polar orthorhombic (Pca21) ZrO2 with Y on 6.25% of the cation sites and compensating vacancies on 1.56% of the O sites, with the dopants filling adjacent cation planes in turn, normal to the polar phase's b axis, stress-free, Zr30Y2O63 cell, uniform polarization reversal with the polar and spacer layers swapping roles
functional: r2SCAN+rVV10
volume per cation site (at the transition state): 34.27 Å³
computed band gap (at the transition state): 4.13 eV